Q: What does ωB97M-V//ωB97X-D3(BJ) give for gaseous Ge(SH)3⁺ (cation of: tris(sulfanyl)germanium)?
A: The GS spin multiplicity is 1.

Q: What does transition-state theory on optB88-vdW//r2SCAN+rVV10 give for bis(cyclopentadienyl)ruthenium adsorbed on a full inhibitor layer of bis(dimethylamino)dimethylsilane (bound by SiMe2(NMe2)2 → SiC4H12N* + C2H6N*; 1.1 per nm²) on bare TiN(100) (1.78 nm² cell, gas at 10 Pa) (remark: not checked against measurements; its electronic state is in doubt; with estimated vibrations)?
A: The log10 θ<sub>eq</sub> of the intact molecule at 250 °C, neglecting reactions is -6.1.

Q: What does r2SCAN meta-GGA give for an O atom (bonded to 3 In and 1 Zn; 2.97 Å from the defect) at interstitial H (charge +1; as a hydroxyl; nearest metals Zn at 2.4 Å, Ga at 2.4 Å, In at 2.4 Å, Ga at 2.8 Å and In at 2.8 Å) in a-InGaZnO (In:Ga:Zn = 1:2:1) (remark: such values missed their lab check; a learned potential made the glass)?
A: The ¹⁷O quadrupole coupling C_Q (eQV_zz/h) is -2.51 MHz and the asymmetry η<sub>Q</sub> of the quadrupole coupling tensor is 0.56.

Task: estimate the transition-state theory on r2SCAN+rVV10 result for the reaction SiMe3(NMe2) → C5H14NSi* + H* (by C-H scission; SiMe3(NMe2) = (dimethylamino)trimethylsilane) on clean Mo(110) (in-plane cell area 1.12 nm², pressure of the gas 10 Pa) (remark: this method missed its lab check on sticking probabilities).
Answer: activation energy of the reaction from the adsorbed state, from the local Arrhenius slope at 250 °C 0.30 eV, log10 A (s⁻¹), reaction from the adsorbed state, 250 °C 12.0, lg(k/s⁻¹) for the reaction starting from the adsorbed state, 250 °C 9.1, log10 of the reverse rate constant in s⁻¹ at 250 °C -0.2 and decadic logarithm of the reaction probability per incident molecule at 250 °C 0.0

Q: What does HSE06 hybrid DFT give for a Ge dangling bond (backed by two Ge and one O) near the interface of GeO2 on Ge(001) (0.9 Å into the Ge from interface 1, total charge 0, reaction: Ge• + H2 → Ge-H + H) (remark: one path at one site in one model; the released atom ends up bonded, not free; not checked against measurements)?
A: The forward activation energy is 1.33 eV.

Q: What does r2SCAN+rVV10 give for a bilayer of α-In2Se3-type Ga2Se3 (fourfold side up) on α-In2Se3-type Ga2Se3 (fourfold side down) sliding from AbBcA BcAaB to AbBcA CaBbC stacking (sites lettered from the bottom, anions in capitals) (remark: not checked against measurements; rough, as the fitted sliding curve is poor; a change to the β form may be easier than sliding)?
A: The sliding barrier (out of AbBcA BcAaB stacking) is 20.31 meV per unit cell, the sliding barrier per area (out of AbBcA BcAaB stacking) is 1.645 meV/Å² and the sliding barrier (out of AbBcA CaBbC stacking) is 12.41 meV per unit cell.

Task: estimate the r2SCAN meta-GGA result for an O atom (bonded to 3 Mo at 2.00 to 2.10 Å; 1.2 Å outside the electrode's outer plane) in a stack of amorphous SiO2 between Mo(110) electrodes with 1.8 more O per nm² (remark: one small model of the interface; the stack has a lower, rebuilt form).
Answer: O Bader charge (ground state) -1.12 e

Q: What does r2SCAN + Boltzmann transport with a constant relaxation time give for dicopper antimonide in P4/nmm (crystal structure from r2SCAN) (remark: this method missed its lab check on Hall coefficients for a constant mean free path)?
A: The ordinary Hall coefficient R<sub>0</sub> at 295 K in a weak field parallel to a (negative for electron-like carriers) is 1.17 ×10⁻¹⁰ m³/C, the ordinary Hall coefficient R<sub>0</sub> in the low-field limit (T = 295 K, H ∥ c, negative for electrons) is 1.41 ×10⁻¹⁰ m³/C and the orientation-averaged normal Hall coefficient at 295 K (low field, negative for n-type conduction) is 1.25 ×10⁻¹⁰ m³/C.

Task: estimate the LAK result for CaHgSn in P63mc (r2SCAN structure).
Answer: mean Fermi velocity v<sub>F</sub> 5.01 ×10⁵ m/s

Task: estimate the r2SCAN ΔSCF on r2SCAN+rVV10 geometries result for an S atom (bonded to 2 C, and to Rh of the surface) of intact adsorbed thiophene on clean Rh(111) (surface concentration Γ = 1.01 nm⁻²) (remark: not checked against measurements; at best metastable, as a reacted form is lower).
Answer: core-level S 2p3/2 binding-energy shift (relative to S bonded to 2 C in gaseous thiophene, after adding the adsorbate-free surface's work function) -1.12 eV, initial-state part of the S 2p3/2 shift (relative to S bonded to 2 C in gaseous thiophene, after adding the adsorbate-free surface's work function) 1.93 eV and final-state (screening) part of the S 2p3/2 shift (relative to S bonded to 2 C in gaseous thiophene, after adding the adsorbate-free surface's work function) -3.05 eV

Task: estimate the HSE06-D3//r2SCAN+rVV10 result for aniline adsorbed on amorphous SiO2 with 4.1 Si-CH3 per nm² (not dissociated, surface concentration 0.69E14 cm-2) (remark: not checked against measurements; one small patch, and a learned potential made the glass).
Answer: ΔE<sub>ads</sub> (negative means binding) -0.93 eV

Q: What does HSE06 on r2SCAN geometries give for a Ga atom (neighbours O at 1.81, 1.83, 1.90 and 1.90 Å; nearest metal Ga at 3.02 Å; 4.14 Å from the defect) at interstitial H (charge 0; as H on metal; nearest metals Ga at 1.8 Å, Ga at 1.9 Å, Ga at 2.4 Å, Ga at 2.9 Å and Ga at 3.0 Å) in Ga<sub>2</sub>O<sub>3</sub> in the amorphous phase (remark: a learned potential made the glass; the structure isn't a minimum in HSE06; this form is never the stable one in HSE06)?
A: The s-orbital spin population in the atom's PAW sphere is 0.001 electrons, the p-orbital spin population in the atom's PAW sphere is 0.003 electrons and the atomic d spin population ρ<sub>d</sub> within the PAW radius is 0.001 electrons.

Q: What does r2SCAN+rVV10 give for 1H-WSe<sub>2</sub> monolayer, free-standing, with one top-side Se point vacancy and one Bi atom (saddle-point geometry for through-sheet diffusion)?
A: The distortion energy of the sheet is 6.95 eV.

Q: What does transition-state theory on optB88-vdW//r2SCAN+rVV10 give for (benzene)(1,3-cyclohexadiene)ruthenium adsorbed on a full inhibitor layer of aniline (bound by aniline → C6H6N* + ½ H2; 1.9 per nm²), less one molecule per cell, on clean Ru(0001) (in-plane cell area 1.57 nm², pressure of the gas 10 Pa) (remark: not checked against measurements; with estimated vibrations)?
A: The log10 θ<sub>eq</sub> of the intact molecule at 250 °C, neglecting reactions is 0.0.

Task: estimate the RPBE result for the Al-rich antiphase boundary on (1 0 1) with displacement vector 1/2[1 -1 0] in L12 Al3Li (remark: not checked against measurements).
Answer: APB formation energy per unit area, elemental Al as the reservoir 0.114 J m⁻²

Task: estimate the LAK + Boltzmann transport with a constant mean free path result for Hf<sub>3</sub>Sb in I-4 (crystal structure from r2SCAN) (remark: the same calculation in r2SCAN missed its lab check; so anisotropic that a polycrystal's value can lie far from the mean).
Answer: ordinary Hall coefficient R<sub>0</sub> at 295 K in a weak field parallel to a (negative for electron-like carriers) -8.38 ×10⁻¹⁰ m³/C, ordinary Hall coefficient R<sub>0</sub> in the low-field limit (T = 295 K, H ∥ c, negative for electrons) -7.19 ×10⁻¹⁰ m³/C and orientation-averaged normal Hall coefficient at 295 K (low field, negative for n-type conduction) -7.98 ×10⁻¹⁰ m³/C

Task: estimate the scalar-relativistic r2SCAN result for an isolated neutral Ne–Cr atom pair (head-on impact, CM-frame energies, lowest electronic state obtained) (remark: not checked against measurements).
Answer: minimum internuclear distance at a collision energy of 1 eV 1.925 Å, minimum internuclear distance at a collision energy of 3 eV 1.645 Å, minimum internuclear distance at a collision energy of 10 eV 1.346 Å, minimum internuclear distance at a collision energy of 30 eV 1.103 Å, minimum internuclear distance at a collision energy of 100 eV 0.815 Å and minimum internuclear distance at a collision energy of 300 eV 0.587 Å

Q: What does r2SCAN meta-GGA give for Pt<sub>2</sub>LaB in P6<sub>2</sub>22 (crystal structure from r2SCAN)?
A: The specific Sharvin conductance, (0001) plane is 0.296 ×10¹⁵ S/m², the specific Sharvin conductance, (10-10) plane is 0.222 ×10¹⁵ S/m², the specific Sharvin conductance, (11-20) plane is 0.224 ×10¹⁵ S/m² and the specific Sharvin conductance, (10-11) plane is 0.250 ×10¹⁵ S/m².

Task: estimate the a collision-limit estimate on ωB97M-V//PBE0-D3(BJ) result for the gas-phase reaction Zn(OEt)2 → Zn(OEt) + OEt (remark: not checked against measurements).
Answer: log10(k∞,max/s⁻¹) at 200 °C -18.0, log10(k∞,max/s⁻¹) at 300 °C -11.3 and log10(k∞,max/s⁻¹) at 400 °C -6.6

Q: What does r2SCAN-D4//ωB97X-D3(BJ) give for the dissociative attachment process e + FeBr(CO)<sub>2</sub> → Br + Fe(CO)<sub>2</sub>⁻ in the gas phase (remark: not checked against measurements; a ground state's spin is unsure)?
A: The E<sub>th</sub> (thermochemical, 0 K) is 2.61 eV.

Task: estimate the rev-vdW-DF2 result for a single W-for-Ta substitution 1.2 Å under the terminating Si plane of TaSi<sub>2</sub>(10-12) (remark: this method missed its lab check on pure metals).
Answer: substitution energy of W for Ta relative to bulk W and bulk Ta 0.57 eV and segregation energy ΔE<sub>seg</sub> referenced to a like site 4.2 Å beneath the surface (negative values favour this site) -0.03 eV

Task: estimate the r2SCAN+rVV10 result for perovskite-phase KNbO<sub>3</sub> ((001) film at +1% biaxial strain, space group Amm2) (remark: not checked against measurements).
Answer: strain energy relative to the unstrained cell 3.3 meV per formula unit and mean in-plane stress σ<sub>∥</sub> (tension positive) 1.0 GPa

Task: estimate the r2SCAN meta-GGA result for polar orthorhombic (space group No. 29) ZrO<sub>2</sub> with Sc on 6.25% of cation sites, compensating V_O on 1.56% and uncompensated V_O on 1.56% of O sites (zero external stress, single Zr<sub>30</sub>Sc<sub>2</sub>O<sub>62</sub> SQS cell, concerted ferroelectric switching via tetragonal geometry) (remark: the same calculation in r2SCAN+rVV10 missed its lab check; real films switch at far lower fields).
Answer: homogeneous-switching coercive field from the path's steepest slope, forward 8.5 MV/cm and intrinsic switching field from the maximum slope of the energy path, backward 7.7 MV/cm

Task: estimate the r2SCAN+rVV10 result for gallium- and chlorine-doped TiO<sub>2</sub> anatase (1 Ga in place of titanium and 1 Cl in place of oxygen in 8 formula units) (relaxed to zero stress, lowest-energy configuration sampled, SG P1) (remark: not checked against measurements).
Answer: calculated band gap 2.90 eV

Task: estimate the HSE06 hybrid DFT result for N on O's site in HfZrO4 in P21 (an ordered alloy, on the 2a site with 2 Zr + 1 Hf + 1 O neighbours at a mean 2.21 Å) (remark: a further charge may be stable; a charge may not be stable; the carriers may be the host's own; not checked against measurements).
Answer: highest thermodynamically stable charge state 5 e

Task: estimate the r2SCAN meta-GGA result for brittle cleavage on a (111) plane containing an interstitial hydrogen layer in aluminium in Fm-3m (hydrogen sheet concentration 14.52/nm², equivalent to 1 in each primitive planar cell, neutral supercell, split at an interlayer distance of 2.30 Å) (remark: the guests by themselves already part the crystal).
Answer: rigid-body separation energy E<sub>sep</sub> at a crack opening of 0.25 Å 0.225 J m⁻², rigid-body separation energy E<sub>sep</sub> at a crack opening of 0.4 Å 0.456 J m⁻², rigid-body separation energy E<sub>sep</sub> at a crack opening of 0.45 Å 0.535 J m⁻², rigid-body separation energy E<sub>sep</sub> at a crack opening of 0.65 Å 0.837 J m⁻², rigid-body separation energy E<sub>sep</sub> at a crack opening of 0.9 Å 1.143 J m⁻² and rigid-body separation energy E<sub>sep</sub> at a crack opening of 1.4 Å 1.512 J m⁻²

Task: estimate the CCSD(T)//ωB97X-D3(BJ) result for the gas-phase dissociative electron attachment e⁻ + MoCl3 → MoCl2⁻ + Cl (remark: not checked against measurements).
Answer: E<sub>th</sub> (thermochemical, 0 K) 1.48 eV

Task: estimate the r2SCAN ΔSCF result for an O atom (bonded to 1 Ti at 1.96 Å and 2 Hf at 2.00 to 2.13 Å; 2.7 Å from the defect's centre; 1.9 Å into the amorphous HfO2 from the electrode's outer plane) at interstitial F (1.8 Å into the amorphous HfO2 from the electrode's outer plane) in a stack of a-HfO<sub>2</sub>/a-SiO<sub>2</sub> between TiN(001) electrodes with 1.7 extra O atoms per nm² (remark: atoms' shifts narrowly missed their lab check; one small model of the interface; includes a wider rearrangement of the stack; the oxide's binding energies are probably too high).
Answer: O 1s XPS peak position in binding energy (E<sub>F</sub> = 0, calibrated to one measured peak) 530.44 eV

Q: What does r2SCAN+rVV10//rev-vdW-DF2 give for the reaction Ir(Cp)* → Ir* + (Cp)* on Ir(111) (remark: this method puts whole depositions too far uphill)?
A: The ΔE<sub>r</sub> (each adsorbed species calculated separately) is 0.58 eV.

Task: estimate the scalar-relativistic r2SCAN result for an isolated neutral In–Re atom pair (lowest-lying state found, measured from the free-atom dissociation limit) (remark: not checked against measurements).
Answer: interaction energy ΔE<sub>int</sub> at 0.9 Å 443.1 eV and interaction energy ΔE<sub>int</sub> at 1 Å 278.1 eV

Q: What does r2SCAN+rVV10 give for the reaction SiMe2(nBu)(NMe2) → SiMe2(nBu)* + NMe2* (SiMe2(nBu)(NMe2) = butyl(dimethylamino)dimethylsilane) on clean Cu(111) (lateral cell area: 1.48 nm²) (remark: this method missed its lab check on barriers)?
A: The barrier height measured from the adsorbed state is 1.90 eV and the ΔE<sub>TS</sub> (vs. separated reactants) is 0.59 eV.

Q: What does PBE0-D3(BJ)//ωB97X-D3(BJ) give for the gas-phase dissociative ionization e⁻ + TaCl4(NHtBu) → TaCl4⁺ + NHtBu + 2 e⁻ (remark: not checked against measurements)?
A: The E<sub>th</sub> (thermochemical, 0 K) is 10.53 eV.